[PET-OMat-S (machine-learned potential)] Na4CuI5 in Immm (remark: without LO-TO splitting): ω_max(Γ) = 168 cm⁻¹
[PBEsol] PbTi2O5 in Pmmn, at 4.5 GPa: computed band-gap energy = 1.7 eV
[PBEsol] NaCuC2 in P4/mmm: formation enthalpy = 0.4 eV atom⁻¹
[r2SCAN+D3(BJ)] silver metaborate in C2/c: formation enthalpy = -1.6 eV atom⁻¹
[MACE-MPA-0+D3(BJ) (machine-learned potential)] TeSe3O8 in Ama2: ω_max(Γ) of the simulation cell = 840.3 cm⁻¹
[HSE06] In2Al2P3As in P-4m2, -1.5% uniaxial strain along [110]: volume per atom = 23 Å³/atom
[MACE-MPA-0+D3(BJ) (machine-learned potential)] CaCdOSe in P63mc: formation enthalpy = -1.8 eV atom⁻¹
[HSEsol] HfCu2 in P6/mmm, biaxially strained by +1.5% in the (0001) plane: volume per atom = 15 Å³/atom
[HSE06+D3(BJ)] NbMo3S8 in R3m: density of states within about 0.4 eV of the Fermi energy = 0.235 states/eV per atom
[r2SCAN+SOC] Hf2CuH2 in I4/mmm: volume per atom = 12 Å³/atom
[PBEsol] ordered AlSb0.6As0.4 in Cm, biaxially strained by +2.25% in the (001) plane: elastic strain energy = 8.411 meV/atom, mean in-plane stress (negative in compression) = 2.214 GPa
[r²SCAN] V2Ni2PtPd in Pmm2 (remark: without LO-TO splitting): ω_max(Γ) = 272 cm⁻¹
[HSE06] Na2SnTeO6 in R3, -2% [0001] uniaxial strain: computed lowest direct band-gap energy E_dir = 4.544 eV
[PBEsol] Sr2SnTe3Se in Ama2 (remark: without LO-TO splitting): ω_max(Γ) = 200 cm⁻¹
[SevenNet-0 (machine-learned potential)] PtPdAg4 in Pmmm: polycrystalline shear modulus in the Voigt-Reuss-Hill approximation = 23.42 GPa, Hill Young's modulus EH = 65.76 GPa, polycrystalline Poisson's ratio ν (Hill average) = 0.404, polycrystalline P-wave velocity = 3.497 km s⁻¹, speed of sound (shear waves, polycrystal) = 1.403 km s⁻¹, Debye characteristic temperature from elastic data = 183.8 K
[PET-OMat-S (machine-learned potential)] CuIr2 in P-3m1 (remark: without LO-TO splitting): ω_max(Γ) = 237 cm⁻¹